r²SCAN predicts that Cl diffusion along the coincidence interface of Mo(110) with bcc Ta(110) (9:8 lattice match, 19.5° rotation, strains of 1.1% and 1.1% in Ta) (remark: this method missed its lab check; an idealized interface; metastable, as the host can rebuild around the defect; the defect probably lies lower away from the interface; an atom of the conductor has entered the other material) has an energy of the Cl interstitial/interstitialcy relative to the lowest-energy Cl configuration there of 3.14 eV.